[r²SCAN] Ga8Zn2Cu3 (P2/m, no. 10): number of electrons in occupied 4p states per Ga atom = 2.3, centroid of the occupied Ga 4p PDOS (EF = 0) = -4.05 eV
[r2SCAN+rVV10] C15H14ClCuN3O6 (P-1, no. 2): number of electrons in occupied 2p states per N atom = 2.8, barycentre of the filled part of the N 2p band referenced to the valence band edge Ev = -6.65 eV, number of electrons in occupied 1s states per H atom = 0.6, barycentre of the filled part of the H 1s band referenced to the valence band edge Ev = -5.83 eV, number of electrons in occupied 3d states per Cu atom = 9.2, barycentre of the filled part of the Cu 3d band referenced to the valence band edge Ev = -2.42 eV
[r²SCAN] Al5Sc3O12 (Ia-3d, no. 230): number of electrons in occupied 3d states per Sc atom = 1.1, barycentre of the filled part of the Sc 3d band referenced to the valence band edge Ev = -2.18 eV, number of electrons in occupied 3p states per Al atom = 0.7, barycentre of the filled part of the Al 3p band referenced to the valence band edge Ev = -3.26 eV, number of electrons in occupied 2p states per O atom = 5.1, barycentre of the filled part of the O 2p band referenced to the valence band edge Ev = -2.02 eV
[r2SCAN+rVV10] C9H11AlO2Se (P-1, no. 2): number of electrons in occupied 2p states per O atom = 4.7, barycentre of the filled part of the O 2p band referenced to the valence band edge Ev = -4.87 eV, number of electrons in occupied 4p states per Se atom = 3.8, barycentre of the filled part of the Se 4p band referenced to the valence band edge Ev = -2.12 eV
[r²SCAN] InNb2Ta (P4/mmm, no. 123): number of electrons in occupied 5d states per Ta atom = 3.9, centroid of the occupied Ta 5d PDOS (EF = 0) = -1.72 eV, number of electrons in occupied 4d states per Nb atom = 4.3, centroid of the occupied Nb 4d PDOS (EF = 0) = -1.90 eV, number of electrons in occupied 5s states per In atom = 1.0, centroid of the occupied In 5s PDOS (EF = 0) = -6.64 eV
[r²SCAN] GaCuPt3 (C2/c, no. 15): number of electrons in occupied 4p states per Ga atom = 2.3, centroid of the occupied Ga 4p PDOS (EF = 0) = -4.74 eV
[r2SCAN+rVV10] SnInTe2 (R-3m, no. 166): number of electrons in occupied 5s states per In atom = 1.5, centroid of the occupied In 5s PDOS (EF = 0) = -4.60 eV, number of electrons in occupied 5p states per In atom = 1.6, number of electrons in occupied 5s states per Sn atom = 1.8, centroid of the occupied Sn 5s PDOS (EF = 0) = -6.35 eV, number of electrons in occupied 5p states per Sn atom = 2.0
[r2SCAN+rVV10] C4H4N2OS (P21/c, no. 14): number of electrons in occupied 2p states per N atom = 3.3, barycentre of the filled part of the N 2p band referenced to the valence band edge Ev = -6.09 eV, number of electrons in occupied 3p states per S atom = 4.4, barycentre of the filled part of the S 3p band referenced to the valence band edge Ev = -1.15 eV
[r²SCAN] ordered NiGa0.75Al0.25 (R3, no. 146): number of electrons in occupied 3p states per Al atom = 2.3, centroid of the occupied Al 3p PDOS (EF = 0) = -4.25 eV
[r²SCAN] Zn2InO2(PO4) (C2/c): number of electrons in occupied 3d states per Zn atom = 9.9, barycentre of the filled part of the Zn 3d band referenced to the valence band edge Ev = -4.05 eV, number of electrons in occupied 5s states per In atom = 0.6, barycentre of the filled part of the In 5s band referenced to the valence band edge Ev = -5.21 eV, number of electrons in occupied 5p states per In atom = 0.7, barycentre of the filled part of the In 5p band referenced to the valence band edge Ev = -4.28 eV
[r²SCAN] Au3Cu2Pd2 (C2/m, no. 12): number of electrons in occupied 4d states per Pd atom = 9.5, centroid of the occupied Pd 4d PDOS (EF = 0) = -2.47 eV, number of electrons in occupied 3d states per Cu atom = 9.8, centroid of the occupied Cu 3d PDOS (EF = 0) = -2.26 eV, number of electrons in occupied 5d states per Au atom = 9.7, centroid of the occupied Au 5d PDOS (EF = 0) = -4.48 eV
[r²SCAN] SnPt2Tm (P63/mmc, no. 194): number of electrons in occupied 5d states per Tm atom = 2.1, centroid of the occupied Tm 5d PDOS (EF = 0) = -2.99 eV, number of electrons in occupied 5d states per Pt atom = 9.0, centroid of the occupied Pt 5d PDOS (EF = 0) = -3.46 eV, number of electrons in occupied 5s states per Sn atom = 1.3, centroid of the occupied Sn 5s PDOS (EF = 0) = -8.26 eV
[r²SCAN] ZnCu3 (Imm2, no. 44): number of electrons in occupied 3d states per Cu atom = 9.8, centroid of the occupied Cu 3d PDOS (EF = 0) = -3.16 eV, number of electrons in occupied 3d states per Zn atom = 10, centroid of the occupied Zn 3d PDOS (EF = 0) = -7.77 eV
[r²SCAN] RuMg2YbH8 (P-3m1, no. 164): number of electrons in occupied 5d states per Yb atom = 1.6, barycentre of the filled part of the Yb 5d band referenced to the valence band edge Ev = -5.42 eV, number of electrons in occupied 4f states per Yb atom = 13.9, barycentre of the filled part of the Yb 4f band referenced to the valence band edge Ev = -0.17 eV, number of electrons in occupied 4d states per Ru atom = 7.8, barycentre of the filled part of the Ru 4d band referenced to the valence band edge Ev = -4.61 eV
[r²SCAN] Dy2Rh3Ge5 (Ibam): number of electrons in occupied 5d states per Dy atom = 2.2, centroid of the occupied Dy 5d PDOS (EF = 0) = -2.85 eV, number of electrons in occupied 4d states per Rh atom = 8.4, centroid of the occupied Rh 4d PDOS (EF = 0) = -3.12 eV, number of electrons in occupied 4s states per Ge atom = 1.3, centroid of the occupied Ge 4s PDOS (EF = 0) = -9.23 eV
[r²SCAN] Rh5Zr2Ge (Pbam, no. 55): number of electrons in occupied 4d states per Zr atom = 2.9, centroid of the occupied Zr 4d PDOS (EF = 0) = -3.23 eV, number of electrons in occupied 4d states per Rh atom = 8.3, centroid of the occupied Rh 4d PDOS (EF = 0) = -2.74 eV, number of electrons in occupied 4s states per Ge atom = 1.3, centroid of the occupied Ge 4s PDOS (EF = 0) = -9.77 eV
[r²SCAN] Pd3NiTi2ZrAs4 (Pm, no. 6): number of electrons in occupied 4d states per Zr atom = 3.1, centroid of the occupied Zr 4d PDOS (EF = 0) = -3.02 eV, number of electrons in occupied 3d states per Ti atom = 2.9, centroid of the occupied Ti 3d PDOS (EF = 0) = -2.23 eV, number of electrons in occupied 3d states per Ni atom = 8.9, centroid of the occupied Ni 3d PDOS (EF = 0) = -2.09 eV
[r²SCAN] Y8SiSe3S3 (R-3m, no. 166): number of electrons in occupied 4d states per Y atom = 2.1, number of electrons in occupied 3p states per Si atom = 3.2, centroid of the occupied Si 3p PDOS (EF = 0) = -2.15 eV, number of electrons in occupied 4p states per Se atom = 4.6, centroid of the occupied Se 4p PDOS (EF = 0) = -4.83 eV, number of electrons in occupied 3p states per S atom = 4.6
[r²SCAN] RhNi2Mn (P4/mmm, no. 123): number of electrons in occupied 3d states per Mn atom = 5.6, centroid of the occupied Mn 3d PDOS (EF = 0) = -2.53 eV, number of electrons in occupied 3d states per Ni atom = 8.8, centroid of the occupied Ni 3d PDOS (EF = 0) = -1.91 eV, number of electrons in occupied 4d states per Rh atom = 8.4, centroid of the occupied Rh 4d PDOS (EF = 0) = -2.74 eV
[r2SCAN+rVV10] La4ReBr5 (C2/m): number of electrons in occupied 4p states per Br atom = 5.3, centroid of the occupied Br 4p PDOS (EF = 0) = -5.25 eV
[r2SCAN+rVV10] C16H15NO5 (P21, no. 4): number of electrons in occupied 2p states per C atom = 2.6, barycentre of the filled part of the C 2p band referenced to the valence band edge Ev = -5.51 eV, number of electrons in occupied 1s states per H atom = 0.7, barycentre of the filled part of the H 1s band referenced to the valence band edge Ev = -6.15 eV, number of electrons in occupied 2p states per O atom = 4.3, barycentre of the filled part of the O 2p band referenced to the valence band edge Ev = -4.88 eV
[r²SCAN] YBC (C2/m, no. 12): number of electrons in occupied 4d states per Y atom = 1.8, number of electrons in occupied 2p states per B atom = 2.4, number of electrons in occupied 2p states per C atom = 3.3, centroid of the occupied C 2p PDOS (EF = 0) = -3.47 eV
[r2SCAN+U] RhNiO4 (P2/m, no. 10): number of electrons in occupied 3d states per Ni atom = 8.0, centroid of the occupied Ni 3d PDOS (EF = 0) = -3.65 eV, number of electrons in occupied 4d states per Rh atom = 6.7, centroid of the occupied Rh 4d PDOS (EF = 0) = -3.97 eV, number of electrons in occupied 2p states per O atom = 4.8, centroid of the occupied O 2p PDOS (EF = 0) = -3.70 eV
[r2SCAN+U] Ba3Mn2WO9 (P-3m1): number of electrons in occupied 2p states per O atom = 5.1, centroid of the occupied O 2p PDOS (EF = 0) = -3.28 eV